When an O atom (neighbours Ga at 1.83 Å (which has 4 O), In at 2.15 Å (6 O), In at 2.16 Å (5 O); 2.68 Å from the defect) at interstitial H (charge -1; as H on metal; nearest metals Zn at 1.7 Å, In at 1.9 Å, Zn at 2.6 Å, Ga at 2.8 Å and Ga at 3.0 Å) in amorphous InGaZnO₄ cooled from the melt at 270 K/ps is calculated with DFT (r2SCAN) (remark: such values missed their lab check; a learned potential made the glass; usually not the lowest form at this charge), the oxygen-17 quadrupolar coupling C_Q is 5.32 MHz and the electric field gradient asymmetry parameter is 0.55.